Calculations on P on Ge's site next to a vacancy of Ge in α-quartz GeO2 (space group P3121) (charge -3) with r²SCAN yield a net Bader charge of one oxygen atom located 1.9 Å from the centre of the defect of -1.48 e, a net Bader charge of one oxygen atom located 2.2 Å from the centre of the defect of -1.23 e, a net Bader charge of one oxygen atom located 2.9 Å from the centre of the defect of -1.23 e, a net Bader charge of one oxygen atom located 3.1 Å from the centre of the defect of -1.23 e, a net Bader charge of one germanium atom located 3.2 Å from the centre of the defect of 2.43 e and a net Bader charge of one germanium atom located 3.4 Å from the centre of the defect of 2.50 e.
Calculations on the reaction HF(g) → HF(surface, split or whole) on α-quartz SiO2(10-10) with 7.6 vicinal silanols per nm², after adsorbing 6.1 HF per nm² (1.31 nm^2 surface supercell) with r2SCAN+rVV10 (remark: not checked against measurements) yield a mean differential reaction energy over the range from zero to this coverage of -0.84 eV and an average reaction energy from 4.6 per nm² to this coverage of -0.80 eV.
With r²SCAN, we obtain for an In atom (bonded to 6 O; 3.12 Å from the defect) at interstitial H (charge +1; as a hydroxyl; nearest metals In at 2.4 Å, In at 2.6 Å, Ga at 3.0 Å, In at 3.1 Å and In at 3.3 Å) in amorphous In-Ga-Zn oxide (In:Ga:Zn = 3:2:1) (remark: not checked against measurements; a learned potential made the glass; without the cell's charged background, about 0.2 eV higher per unit of positive charge; with the core hole its sign may differ) an initial-state contribution to the In 1s binding energy shift from the average over In atoms in the defect-free film of -0.26 eV and a defect-induced initial-state shift in the In 1s binding energy of the same atom of 0.07 eV.
With HSE06 (relaxed in HSE06), we obtain for molecular O₂ trapped interstitially in an amorphous In/Ga/Zn oxide, In:Ga:Zn = 4:2:3 (remark: a learned potential made the glass; not checked against measurements, and a related check on crystals missed) a std. dev. of the (0/-2) CTL over sites bordering voids of 0.25 eV.
Calculations on Fe on Ga's site next to In on Ga's site in wurtzite GaN (space group P63mc) (charge 0, spin 5/2, about Cs symmetry, nucleus: Ga with 4 N at 1.94 to 1.95 Å, 3.15 Å from the atom with the most spin, mean of 2 alike) with r2SCAN on HSE06 geometries (remark: the isotropic part lacks core polarization; in a test radical the isotropic part was over 25% off the all-electron value) yield a gallium-69 contact hyperfine constant of 7.43 MHz and an anisotropic part (A∥ − a_iso)/2 of the ⁶⁹Ga hyperfine interaction of 1.00 MHz.
With r2SCAN+rVV10, we obtain for the band of the skeletal bend at C bonded to two C, O and Ru (mixed with the rock of CH3 bonded to C; the 2nd highest in wavenumber of 4 such; one mode per cell) at the reacting site after the step Cu(acac)2 → Cu(acac)* + acac* on clean Ru(0001) (supercell cross-section 1.0 nm²) (remark: the product may have lower forms) a contrib. of named motion to band of 23 %.
With harmonic transition-state theory on rev-vdW-DF2, we obtain for the reaction Rh(acac)(cod)* + O* → Rh(CH3C(O)CHC(CH2)O)(cod)* + OH* on Rh(211) precovered with 7.9 O per nm² (1.78 nm² cell, acac: acetylacetonate, cod: 1,5-cyclooctadiene) (remark: this method missed its lab check on clean surfaces' barriers; the surface itself rearranges; the layer rearranges into a higher form than its reference, and a lower one may exist; the barrier may be too high, as the path starts above the reactants' lowest state; may be too fast, as any rise to the separated fragments isn't counted) a log₁₀(k1/s⁻¹), forward step, per site with θ = 1 for each adsorbed reactant, T = 200 °C of -5.3, a log₁₀(k1/s⁻¹), forward step, per site with θ = 1 for each adsorbed reactant, T = 300 °C of -2.2 and a log₁₀(k1/s⁻¹), forward step, per site with θ = 1 for each adsorbed reactant, T = 400 °C of 0.0.
With r2SCAN on r2SCAN+rVV10 geometries, we obtain for the reaction Hf-O + H2S → Hf-SH + H-O of one molecule with one Hf-O bond in amorphous HfO2 (at one 2.01 Å bond picked as typical, with the attacked Hf bonded to 5 O, and the leaving O to 3 Hf at angles of 104° and 137° to the bond) (remark: the same calculation in r2SCAN+rVV10 missed its lab check on reaction energies; a learned potential made the glass; other bonds change too; the search is unsure in glasses with a metal; the attacked bond doesn't fully break) an overall reaction energy from the free gas molecule and guest-free glass to the product (negative if downhill) of 2.85 eV.
With TASK, we obtain for a Si vacancy near the interface of nitrided SiO2 on Si(110) (8.4 Å from interface 1 into the Si, bonded to 4 Si atoms) (remark: one site in one model; the same calculation in HSE06 missed its lab check) an effective U for charge state +1 of 0.22 eV, an effective U for charge state 0 of 0.76 eV and an effective U for charge state -1 of 0.00 eV.
Calculations on a zirconium-for-aluminum substitution complexed with a calcium-for-aluminum substitution in alpha-alumina (charge -1, spin 1/2, about C3 symmetry, nucleus: Al with 6 O at 1.81 to 2.00 Å, 2.89 Å from the atom with the most spin, mean of 3 alike) with HSE06 (remark: the isotropic part lacks core polarization) yield an isotropic ²⁷Al HFCC of 6.20 MHz and an axial part b of the aluminum-27 hyperfine interaction (A∥ = A_iso + 2b) of 0.52 MHz.
With HSE06 on r2SCAN geometries, we obtain for an O atom (of a hydroxyl; neighbours Zn at 2.00 Å (which has 4 O), Zn at 2.00 Å (4 O), Zn at 2.20 Å (3 O); H at 0.994 Å; 0.99 Å from the defect) at interstitial H (charge -1; as a hydroxyl; nearest metals Zn at 2.3 Å, Zn at 2.3 Å, Zn at 2.4 Å, Zn at 2.6 Å and Zn at 2.9 Å) in Ga-Zn-O in the amorphous phase (Ga:Zn at. ratio 1:5) (remark: such values missed their lab check; a learned potential made the glass; it may ionize in a larger cell; metals trap two of the electrons, and in HSE06 such forms are almost never as stable as charge +1; includes a lasting rearrangement of the glass) a ¹⁷O quadrupole coupling constant (C_Q) of -4.81 MHz and an EFG asymmetry parameter η of 0.14.
Calculations on a bismuth-for-tin substitution in tetragonal rutile tin dioxide (μ_tot(q = 0) = 1 μB, μ_tot(q = -1) = 0 μB) with HISS yield a mass-weighted structural difference ΔQ = (Σ mi ΔR_i²)^½ between charge states 0 and -1 of 1.37 amu^½ Å and a ΔR_max between charge states 0 and -1 of 0.10 Å.
With HSE06, we obtain for the manganese interstitial complexed with substitutional gallium in silicon (charge +1, spin 5/2, about C3v symmetry, nucleus: Si with 4 Si at 2.34 to 2.42 Å and 1 Mn at 2.52 Å, 2.52 Å from the atom with the most spin, mean of 3 alike) (remark: the isotropic part lacks core polarization) a ²⁹Si HFC Axx (principal value of smallest magnitude) of 3.15 MHz, a ²⁹Si hyperfine parameter A2 (principal values ordered by magnitude) of 3.16 MHz and a ²⁹Si principal hyperfine coupling constant of largest magnitude of 5.56 MHz.
Calculations on AlClI2 adsorbed on Al/Cu-terminated θ-CuAl2(101) with RPBE//rev-vdW-DF2 (remark: the same calculation in rev-vdW-DF2 missed its lab check on binding energies; some starts fell apart, so it may be short-lived) yield an adsorption Gibbs free energy ΔG_ads(T, p) at T = 200 °C and p = 10 Pa, harmonic approximation of 0.40 eV, an adsorption Gibbs free energy ΔG_ads(T, p) at T = 300 °C and p = 10 Pa, harmonic approximation of 0.66 eV and an adsorption Gibbs free energy ΔG_ads(T, p) at T = 400 °C and p = 10 Pa, harmonic approximation of 0.91 eV.
Calculations on the reaction Ir(MeCp)(chd)* → Ir(MeCp)* + chd* on Ir(211) precovered with 7.7 O per nm² (1.82 nm² cell, chd: 1,3-cyclohexadiene) with RPBE//rev-vdW-DF2 (remark: an adsorbate's ring lies on the surface, and has nearly left its metal; an adsorbed state may be short-lived; the barrier may be far too high, as the path may not begin at the reactant's lowest pose; DFT didn't follow the whole path; the reactant is unbound in this method, so this means little; the top lies below the separated reactants or products) yield a transition-state energy relative to the adsorbed reactant of -0.64 eV.
Calculations on monoclinic P21/c ZrO₂ (epitaxially strained to the (011) plane of the polar phase at +1% biaxial strain, in its own lowest-energy orientation) with r2SCAN+rVV10 (remark: not checked against measurements) yield a film energy relative to the polar orthorhombic phase (Pca2_1) film of 73.1 meV per formula unit.
Calculations on the reaction Pb* + 2 F* + 2 NH3(g) → Pb vacancy + PbF2(NH3)2(g) at a top Pb atom (originally bonded to 7 F) on β-PbF₂ (111) facet (1.35 nm^2 surface supercell) with rev-vdW-DF2//r2SCAN+rVV10 (remark: not checked against measurements; the vacancy's form may be peculiar to r2SCAN+rVV10) yield a ΔE_rxn per atom removed (overall reaction) of 1.85 eV.
With r2SCAN+rVV10//rev-vdW-DF2, we obtain for scission of surface-bound CH₃OH into surface-bound CH₃ and OH on Mo(110) predosed with O to 8.0 atoms/nm² (cell cross-section 1.12 nm^2) (remark: not checked against measurements) a reaction energy for separately adsorbed reactants and products of -1.47 eV.
Calculations on the reaction CCl4(g) → CCl3* + Cl* (dissociative adsorption; CCl3 goes to the As atom and Cl to the In atom) at a threefold atom at the trench's edge and the dimer atom that it bears (bare In and bare As) on clean InAs(001)-β2(2×4) (periodic surface cell, 2.96 nm²) with r2SCAN+rVV10 (remark: this method missed its lab check on barriers; its electronic state is in doubt) yield a surface reaction barrier from the adsorbed reactant, E_act of 0.47 eV, a transition state energy with respect to the isolated reactants of -0.06 eV, a ΔE‡_rev of 2.13 eV and an overall reaction barrier, maximum energy rise from any state to a subsequent state of 0.47 eV.
With rev-vdW-DF2, we obtain for GeH₄ on clean Ti(0001) (coverage 0.84 per nm², reacted: split into GeH (on Ti) and 3 × H (on Ti), 3 Ge-H bonds opened) (remark: the program warned about an electronic state) a shortest Ge(adsorbate)-Ti(surface) bond length of 2.54 Å.
With PBEsol, we obtain for the band of the symmetric C-H stretch of CH3 bonded to N (2 modes per cell) at the reacting site after the step SiMe3(NMe2) → SiMe3* + NMe2* on bare GaAs(110) (1.4 nm² cell) (remark: not checked against measurements; the product may have lower forms) an infrared intensity I⊥ (per cell, field perpendicular to the surface plane) of 18 km/mol.
With optB86b-vdW on r2SCAN geometries, we obtain for V on Mo's site in Mo3Al (space group Pm-3n) (remark: not checked against measurements) a solution energy of V relative to bulk V and bulk Mo of -0.15 eV.
With DD-RSH-CAM, we obtain for Sc on Y's site in YAl3N4 (space group Cm) (an ordered alloy) (remark: this charge state isn't settled) a r_min(Sc–N), charge state q = +2 of 2.00 Å, a Sc displacement from the ideal lattice site, charge state +2 of 0.28 Å, a r_min(Sc–N), charge state q = +1 of 2.00 Å, a Sc displacement from the ideal lattice site, charge state +1 of 0.05 Å, a r_min(Sc–N), charge state q = 0 of 2.00 Å and a Sc displacement from the ideal lattice site, charge state 0 of 0.01 Å.